First-principles data

The etch step (*O)3Si(NH2) + H2O(g) → (*O)2Si(NH2)(OH) + *OH (H2O breaking the Si-O back bond) on α-cristobalite SiO2(101) with 4.9 NH2 per nm² (1.63 nm² cell) was studied in transition-state theory on HSE06-D3(BJ)//r²SCAN+rVV10 (remark: r2SCAN+rVV10 missed its lab check on barriers; the surface is metastable, as it has a lower form), where its log10 of the rate of passage through the TS in s⁻¹ per free site from the gas-phase reactant at 1 Torr and 25 °C equals -19.1, its log10 of the rate of passage through the TS in s⁻¹ per free site from the gas-phase reactant at 1 Torr and 250 °C equals -10.1, its log10 of the rate of passage through the TS in s⁻¹ per free site from the gas-phase reactant at 1 Torr and 600 °C equals -5.3, its decadic logarithm of the barrier-crossing rate constant in s⁻¹ from the adsorbed state at 25 °C equals -16.2, its decadic logarithm of the barrier-crossing rate constant in s⁻¹ from the adsorbed state at 250 °C equals -4.4 and its decadic logarithm of the barrier-crossing rate constant in s⁻¹ from the adsorbed state at 600 °C equals 1.9.
Within transition-state theory on HSE06-D3(BJ)//r²SCAN+rVV10 with a ωB97M-V cluster correction, the etch step (*Ge)SiCl3 + HCl(g) → *GeH + SiCl4(g) (HCl breaking the last Si-Ge back bond) on (111) surface of germanium with every outermost atom terminated by a single hydrogen atom (computational cell spanning 1.25 nm² in the surface plane) (remark: r2SCAN+rVV10 missed its lab check on barriers) is found to have a log10 of the rate of passage through the TS in s⁻¹ per free site from the gas-phase reactant at 1 Torr and 25 °C of -31.7, a log10 of the rate of passage through the TS in s⁻¹ per free site from the gas-phase reactant at 1 Torr and 250 °C of -16.9, a log10 of the rate of passage through the TS in s⁻¹ per free site from the gas-phase reactant at 1 Torr and 600 °C of -9.0, a decadic logarithm of the barrier-crossing rate constant in s⁻¹ from the adsorbed state at 25 °C of -26.6 and a decadic logarithm of the barrier-crossing rate constant in s⁻¹ from the adsorbed state at 250 °C of -10.6.
Within transition-state theory on RPBE//r²SCAN+rVV10, the etch step (*Si)2(*SiCl)SiCl + CF3(g) → (*Si)2SiCl(CF3) + *SiCl• (CF3• breaking the Si-Si dimer bond) on Si(100)-(2×1), with one Cl on each dimer atom (1.18 nm² cell) (remark: r2SCAN+rVV10 missed its lab check on barriers; a lower path may exist; semilocal DFT tends to lower or remove radicals' barriers) is found to have a log10 of the rate of passage through the TS in s⁻¹ per free site from the gas-phase reactant at 1 Torr and 25 °C of -23.3, a log10 of the rate of passage through the TS in s⁻¹ per free site from the gas-phase reactant at 1 Torr and 250 °C of -12.7 and a log10 of the rate of passage through the TS in s⁻¹ per free site from the gas-phase reactant at 1 Torr and 600 °C of -6.8.